Compound & Space group & Case & Functional & Remark & Result \\
\hline
surface reaction BH(ads) → B(ads) + H(ads) on Pt(111) & - & - & rev-vdW-DF2 & this method missed its lab check & transition-state energy relative to the adsorbed reactant 0.56 eV \\
a shorted capacitor of tetragonal (P42/nmc) Hf0.5Zr0.5O2 (100) between Pt(110) electrodes & - & 8 cation planes thick, ordered alloy, clamped to the polar phase's lattice, pseudocubic indices, fourfold axis in the plane along the polar phase's long axis, fcc Pt strained to fit the film, abrupt single-domain model, at the wider of its two interfaces & r²SCAN+rVV10 & not checked against measurements; the electrode is strained by up to 5.7%; an electrode reconstructed; the film reconstructed here & areal number density of film O to electrode Pt contacts 7.6 per nm²; smallest interatomic separation between film-side O and electrode-side Pt 2.02 Å; average contact length d_avg from oxygen in the film to platinum in the electrode 2.06 Å; areal number density of film Hf to electrode Pt contacts 7.6 per nm²; smallest interatomic separation between film-side Hf and electrode-side Pt 2.73 Å; average contact length d_avg from hafnium in the film to platinum in the electrode 3.23 Å \\
Cl diffusion toward the bulk at the Si/Ti-terminated (131) face of TiSi₂ in the C54 phase & - & axes a < b < c, 1.4 Cl atoms/nm², from its most stable site on the surface to that 2.15 to 4.3 Å deep & r²SCAN+rVV10 on rescaled rev-vdW-DF2 geometries & not checked against measurements; the saddle leads to a state with a displaced host atom & energy barrier for the entire pathway, neglecting zero-point vibrational energy 6.85 eV \\
amorphous SiOₓ with x = 1.75 (modelled as Si40O70) & - & one triplet O2 molecule, at one cell's lowest site, centred 3.24 Å from the nearest atom of the undisturbed glass, closest contact O to O 3.17 Å, at rest & r²SCAN+rVV10 & the glass is a bond-switching model; the search can miss sites where the gas takes an electron or reacts & total Bader charge of the molecule -0.01 e; molecular spin population as a fraction of that of the isolated molecule 0.99; length of the intramolecular bond (r_intra) 1.225 Å; largest shift in position of a host atom 0.03 Å; strain energy E_strain of the host glass 0.00 eV \\
ordered Hf₀.₅Zr₀.₅O₂ & Pc & Oᵢ defect, spin magnetic moments of 0 and 1 μB in charge states 0 and -1, respectively & r2SCAN & a lower electronic state was found; one charge is never the lowest (negative U); the host also self-traps holes; such barriers missed their lab check, and real ones can be far lower & classical h⁺ capture barrier (CCD curve crossing, q_initial = -1) 0.02 eV \\
CH₂OH on Ru(101̄5) at an initial Cp coverage of 1.8 nm⁻² & - & supercell area of 1.69 nm² & optB88-vdW//rev-vdW-DF2 & the same calculation in rev-vdW-DF2 missed its lab check on clean surfaces; the clean surface's cell may differ in width & coverage-induced change in adsorption energy from the clean surface (positive if weaker) 0.38 eV \\
reaction Zr(N(CH3)2)4* → Zr(N(CH3)2)3* + N(CH3)2* on Al-terminated D023-ZrAl3(110) & - & - & harmonic transition-state theory on optB88-vdW//rev-vdW-DF2 & the same calculation in rev-vdW-DF2 missed its lab check on barriers & log10 of the forward rate coefficient in s⁻¹ at 200 °C 10.6; log10 of the forward rate coefficient in s⁻¹ at 300 °C 11.0; log10 of the forward rate coefficient in s⁻¹ at 400 °C 11.3; log10(k_rev/s⁻¹) at 300 °C, per site at unit coverages 0.9; log10 of the reactive sticking coefficient at 300 °C 0.0 \\
clean Cu₂O(111) surface & - & Si atom (in C8H21N2Si; bonded to H and 2 N, and to O of the surface) of reacted SiH2(NHtBu)2 (split into C8H21N2Si (on Cu and O) and OH (with O from the slab, with no bond to the surface)), at a coverage of 0.81/nm² & r²SCAN ΔSCF on r²SCAN+rVV10 geometries & not checked against measurements; another termination may be more stable; the surface is metastable, as it has a lower form; includes a rearrangement of the slab; other products may be lower & core-level Si 2p3/2 binding-energy shift (relative to Si bonded to 2 H and 2 N in gaseous SiH2(NHtBu)2) 0.71 eV; initial-state part of the Si 2p3/2 shift (relative to Si bonded to 2 H and 2 N in gaseous SiH2(NHtBu)2) 2.01 eV; final-state (screening) part of the Si 2p3/2 shift (relative to Si bonded to 2 H and 2 N in gaseous SiH2(NHtBu)2) -1.30 eV \\